With B2GP-PLYP-D3(BJ)//ωB97X-D3(BJ), we obtain for the gas-phase dissociative electron attachment e⁻ + Ti(NMe2)(OH)3 → Ti(NMe2)(OH)2⁻ + OH (remark: not checked against measurements; a ground state's spin is unsure) a thermodynamic threshold energy at 0 K of 4.59 eV.

Calculations on the reaction SiH2Cl2(g) → SiHCl2* + H* (dissociative adsorption) at the two atoms of one dimer (bare Si and bare Si) on bare Si0.75Ge0.25(001)-2×1 surface, epitaxially strained to silicon (−1.0%) (surface supercell of 2.36 nm²) with HSE06-D3(BJ)//r2SCAN+rVV10 (remark: not checked against measurements; one random arrangement of the alloy) yield a binding energy before reaction (negative if bound) of -0.58 eV and a ΔE_rxn from the separated reactants to the product of -2.56 eV.